{"compound": "Zn4B6O13", "space_group": "No. 217", "system": "temperature: 300", "method": "HSE06 hybrid DFT", "4-phonon scattering normalised by total scattering for heat-transporting modes at 300 K (phonon Boltzmann equation, HSE06 hybrid DFT) [%]": 4.0}
{"compound": "CaAl2O4-II", "system": "temperature: 300", "method": "HSE06 hybrid DFT", "4-phonon scattering normalised by total scattering for heat-transporting modes at 300 K (phonon Boltzmann equation, HSE06 hybrid DFT) [%]": 16.0, "κ-weighted median phonon MFP (HSE06, BTE, 300 K) [nm]": 3.0}
{"compound": "SnVO4", "space_group": "No. 65", "system": "temperature: 300", "method": "HSE06 hybrid DFT", "4-phonon scattering normalised by total scattering for heat-transporting modes at 300 K (phonon Boltzmann equation, HSE06 hybrid DFT) [%]": 7.9, "κ-weighted median phonon MFP (HSE06, BTE, 300 K) [nm]": 25.2}
{"compound": "ScV2O6", "space_group": "P21", "system": "temperature: 300", "method": "HSE06 hybrid DFT", "4-phonon scattering normalised by total scattering for heat-transporting modes at 300 K (phonon Boltzmann equation, HSE06 hybrid DFT) [%]": 9.6, "κ-weighted median phonon MFP (HSE06, BTE, 300 K) [nm]": 10.2}
{"compound": "CsMgVF6", "space_group": "No. 74", "system": "temperature: 300", "method": "HSE06 hybrid DFT", "4-phonon scattering normalised by total scattering for heat-transporting modes at 300 K (phonon Boltzmann equation, HSE06 hybrid DFT) [%]": 19.9, "κ-weighted median phonon MFP (HSE06, BTE, 300 K) [nm]": 1.9}
{"compound": "MnBO3", "space_group": "C2/c", "system": "temperature: 300", "method": "HSE06 hybrid DFT", "4-phonon scattering normalised by total scattering for heat-transporting modes at 300 K (phonon Boltzmann equation, HSE06 hybrid DFT) [%]": 6.6, "κ-weighted median phonon MFP (HSE06, BTE, 300 K) [nm]": 24.2}
{"compound": "Ba6YMn(BO3)6", "space_group": "No. 2", "system": "temperature: 300", "method": "HSE06 hybrid DFT", "4-phonon scattering normalised by total scattering for heat-transporting modes at 300 K (phonon Boltzmann equation, HSE06 hybrid DFT) [%]": 6.7, "κ-weighted median phonon MFP (HSE06, BTE, 300 K) [nm]": 36.6}
{"compound": "Sc2SiTe", "space_group": "No. 141", "system": "temperature: 300", "method": "HSE06 hybrid DFT", "4-phonon scattering normalised by total scattering for heat-transporting modes at 300 K (phonon Boltzmann equation, HSE06 hybrid DFT) [%]": 7.8, "κ-weighted median phonon MFP (HSE06, BTE, 300 K) [nm]": 40.6}
{"compound": "Cr2SiO4", "space_group": "No. 70", "system": "temperature: 300", "method": "HSE06 hybrid DFT", "4-phonon scattering normalised by total scattering for heat-transporting modes at 300 K (phonon Boltzmann equation, HSE06 hybrid DFT) [%]": 10.3, "κ-weighted median phonon MFP (HSE06, BTE, 300 K) [nm]": 52.3}
{"compound": "La4AuTe3", "space_group": "No. 221", "system": "temperature: 300", "method": "HSE06 hybrid DFT", "4-phonon scattering normalised by total scattering for heat-transporting modes at 300 K (phonon Boltzmann equation, HSE06 hybrid DFT) [%]": 26.7, "κ-weighted median phonon MFP (HSE06, BTE, 300 K) [nm]": 22.4}
{"compound": "V2Si2O7", "space_group": "P-1", "system": "temperature: 300", "method": "HSE06 hybrid DFT", "4-phonon scattering normalised by total scattering for heat-transporting modes at 300 K (phonon Boltzmann equation, HSE06 hybrid DFT) [%]": 15.2, "κ-weighted median phonon MFP (HSE06, BTE, 300 K) [nm]": 20.5}
{"compound": "CuGeAsSe", "space_group": "No. 31", "system": "temperature: 300", "method": "HSE06 hybrid DFT", "4-phonon scattering normalised by total scattering for heat-transporting modes at 300 K (phonon Boltzmann equation, HSE06 hybrid DFT) [%]": 13.4, "κ-weighted median phonon MFP (HSE06, BTE, 300 K) [nm]": 187.2}